single Ag adatom on bare CoSi2(111), ending in a Si-Co-Si trilayer
functional: transition-state theory on rev-vdW-DF2 with r²SCAN+rVV10's prefactor
remark: the same calculation in r2SCAN+rVV10 missed its lab check on barriers
rate constant k_hop(25 °C) per path, easiest direction: 810000 s⁻¹
rate constant k_hop(100 °C) per path, easiest direction: 1.8e+07 s⁻¹
rate constant k_hop(250 °C) per path, easiest direction: 6e+08 s⁻¹
rate constant k_hop(400 °C) per path, easiest direction: 4.2e+09 s⁻¹

iron adatom on palladium (111)
functional: transition-state theory on r²SCAN+rVV10 with PBEsol's prefactor
remark: this method missed its lab check on barriers; the slab's magnetism may be an artefact; only a scale, as the barrier is under 3 kT
rate constant k_hop(400 °C) per path, easiest direction: 2.8e+11 s⁻¹

S_1 on clean GaN(10-10)
functional: transition-state theory on PBEsol with r²SCAN+rVV10's prefactor
remark: the same calculation in r2SCAN+rVV10 missed its lab check on barriers; assumes that the spin changes freely along the path
rate constant k_hop(25 °C) per path, easiest direction: 2e-16 s⁻¹
rate constant k_hop(100 °C) per path, easiest direction: 1.3e-10 s⁻¹
rate constant k_hop(250 °C) per path, easiest direction: 0.00056 s⁻¹
rate constant k_hop(400 °C) per path, easiest direction: 2.7 s⁻¹

gold adatom on silver (110)
functional: transition-state theory on r²SCAN+rVV10
remark: this method missed its lab check on barriers
rate constant k_hop(25 °C) per path, easiest direction: 610000 s⁻¹
rate constant k_hop(100 °C) per path, easiest direction: 1.2e+07 s⁻¹
rate constant k_hop(250 °C) per path, easiest direction: 3.4e+08 s⁻¹
rate constant k_hop(400 °C) per path, easiest direction: 2.2e+09 s⁻¹